Computed values

DFT (PBEsol) run on hexagonal ScGaAl (P-6m2, hexagonal), Ta(Sc), substitution level 1/12 finished: N(E) within ~0.4 eV of EF = 0.363 states/eV per atom
HSE06 hybrid DFT run on NbPd5Al (P4/mmm), neutral Pd-on-Al antisite, 28-atom cell finished: N(E) within ~0.4 eV of EF = 0.171 states/eV per atom
DFT-LDA run on triclinic Y4SeS4 (P-1, triclinic) finished: N(E) within ~0.4 eV of EF = 0.361 states/eV per atom
rev-vdW-DF2 run on LaYSbO2 (I4mm), neutral B interstitial, 25-atom cell finished: N(E) within ~0.4 eV of EF = 0.087 states/eV per atom